DFT results

Within DFT (r2SCAN), the barium cobalt oxide BaCoO2 (P3121) is found to have a net magnetic moment μ of 0.00 μ_B/atom.
Al2SiCN2 (Cmc21) was studied in DFT (r2SCAN), where its net magnetic moment μ equals 0.00 μ_B/atom.
Within DFT (r2SCAN), the manganese palladium nitride MnPdN (P4/mmm) is found to have a net magnetic moment μ of 0.00 μ_B/atom.
Within DFT (r2SCAN), the manganese nickel hydride Mn4Ni4H (I4/mmm) is found to have a net magnetic moment μ of 2.06 μ_B/atom.
Within r2SCAN+U+rVV10, the nickel chromium chloride Ni2CrCl6 (Pnnm) is found to have a net magnetic moment μ of 0.00 μ_B/atom.
Within DFT (r2SCAN), the strontium lutetium hafnium oxide SrLu2HfO6 (R3) is found to have a net magnetic moment μ of 0.00 μ_B/atom.
Within DFT (r2SCAN), the rhodium tantalum oxide RhTaO4 (I41md) is found to have a net magnetic moment μ of 0.00 μ_B/atom.
Within r2SCAN+rVV10, In2TeCl6 (Fm-3m) is found to have a net magnetic moment μ of 0.00 μ_B/atom.
Within DFT (r2SCAN), the scandium iridium fluoride ScIrF6 (R-3) is found to have a net magnetic moment μ of 0.00 μ_B/atom.
Within DFT (r2SCAN), the iron nickel arsenide FeNiAs2 (Pmma) is found to have a net magnetic moment μ of 0.00 μ_B/atom.
Within DFT (r2SCAN), LiBeBO3 (Cc) is found to have a net magnetic moment μ of 0.00 μ_B/atom.
the thallium iron fluoride Tl2FeF5 (Cmc21) was studied in DFT (PBE), where its net magnetic moment μ equals 0.00 μ_B/atom.